Computed values

Q: What does r²SCAN on HSE06 geometries give for the point defect Si$_{C}$ in beta-SiC (3C polytype, charge +1, spin 1/2, about Cs symmetry, nucleus: Si with 3 C at 1.86 to 1.88 Å and 1 Si at 2.16 Å, 2.16 Å from the atom with the most spin, mean of 2 alike)?
A: The net spin on the atom (in its Voronoi cell) is 0.015 electrons.

Task: estimate the HSE06 result for P$_{Si}$-La$_{Hf}$ in zircon-type HfSiO$_4$ (charge -1, spin 1/2, about C1 symmetry, nucleus: P with 4 O at 1.58 to 1.68 Å, part of the defect and with the most spin) (remark: this charge is never the stable one).
Answer: net spin on the atom (in its Voronoi cell) 0.486 electrons, net s spin on the atom (in its PAW sphere) 0.125 electrons, net p spin on the atom (in its PAW sphere) 0.171 electrons and net d spin on the atom (in its PAW sphere) 0.047 electrons